Computed values

We ran PET-OMat-S (machine-learned potential) on tetragonal HfTa4Nb5 (space group #123) and found that its lowest optical phonon at the zone centre (negative if imaginary) is 19.27 cm⁻¹.